Q: What does r2SCAN give for the 57Fe Mössbauer spectrum of triclinic FeGeSi30 (P1)?
A: The Fe Mössbauer isomer shift with respect to α-iron is -0.22 mm/s, the Mössbauer quadrupole splitting of iron is 0.08 mm/s, the principal component of the electric field gradient at the iron site is 0.46 ×10²¹ V/m² and the Fe quadrupolar asymmetry parameter η_Q is 0.78.

Task: estimate the r2SCAN+rVV10 result for the 57Fe Mössbauer spectrum of triclinic thallium cobalt iron chloride TlCoFe2Cl8 (P-1).
Answer: Fe Mössbauer isomer shift with respect to α-iron 0.56 mm/s, Mössbauer quadrupole splitting of iron 1.63 mm/s, principal component of the electric field gradient at the iron site 9.44 ×10²¹ V/m², Fe quadrupolar asymmetry parameter η_Q 0.49 and local spin moment inside the Fe sphere 3.60 Bohr magnetons

Task: estimate the r2SCAN+rVV10 result for the 57Fe Mössbauer spectrum of monoclinic potassium lithium iron chloride KLiFeCl4 (P2_1).
Answer: Fe Mössbauer isomer shift with respect to α-iron 1.03 mm/s, Mössbauer quadrupole splitting of iron 2.84 mm/s, principal component of the electric field gradient at the iron site 16.8 ×10²¹ V/m², Fe quadrupolar asymmetry parameter η_Q 0.30 and local spin moment inside the Fe sphere 3.49 Bohr magnetons

Task: estimate the r2SCAN result for the 57Fe Mössbauer spectrum of LiNbFeGe (F-43m).
Answer: Fe Mössbauer isomer shift with respect to α-iron 0.03 mm/s and Mössbauer quadrupole splitting of iron 0.00 mm/s

Q: What does r2SCAN+rVV10 give for the 57Fe Mössbauer spectrum of monoclinic iron platinum chloride Fe2PtCl8 (C2/m)?
A: The Fe Mössbauer isomer shift with respect to α-iron is 0.32 mm/s, the Mössbauer quadrupole splitting of iron is 1.49 mm/s, the principal component of the electric field gradient at the iron site is 8.11 ×10²¹ V/m², the Fe quadrupolar asymmetry parameter η_Q is 0.81 and the local spin moment inside the Fe sphere is 3.73 Bohr magnetons.

Task: estimate the r2SCAN+rVV10 result for the 57Fe Mössbauer spectrum of C27H24FeN2 (P1).
Answer: Fe Mössbauer isomer shift with respect to α-iron 0.40 mm/s, Mössbauer quadrupole splitting of iron 1.91 mm/s, principal component of the electric field gradient at the iron site 11.5 ×10²¹ V/m² and Fe quadrupolar asymmetry parameter η_Q 0.02

Task: estimate the r2SCAN+rVV10 result for the 57Fe Mössbauer spectrum of FeSn2(CN)6 (P-3).
Answer: Fe Mössbauer isomer shift with respect to α-iron -0.24 mm/s, Mössbauer quadrupole splitting of iron -0.13 mm/s, principal component of the electric field gradient at the iron site -0.78 ×10²¹ V/m² and Fe quadrupolar asymmetry parameter η_Q 0.00

Q: What does r2SCAN give for the 57Fe Mössbauer spectrum of tetragonal gadolinium iron cobalt silicide GdFeCoSi2 (I-4m2)?
A: The Fe Mössbauer isomer shift with respect to α-iron is 0.10 mm/s, the Mössbauer quadrupole splitting of iron is 0.01 mm/s, the principal component of the electric field gradient at the iron site is 0.085 ×10²¹ V/m², the Fe quadrupolar asymmetry parameter η_Q is 0.00 and the local spin moment inside the Fe sphere is 0.98 Bohr magnetons.